formula	symmetry	theory	VRH shear modulus G [GPa]	Young's modulus (Voigt–Reuss–Hill average) [GPa]	highest Γ-point phonon frequency of the simulation cell [cm-1]	B$_{6}$O–Al$_{6}$O mixing energy (R-3m endmembers as reference) [meV/atom]	Voigt-Reuss-Hill Poisson ratio ν$_{VRH}$	longitudinal wave velocity of the polycrystalline aggregate [km/s]
Al$_{5}$BO	C2, no. 5	MACE-MPA-0 (machine-learned potential)	27.38	71.56	596.6	76.50	0.307	6.709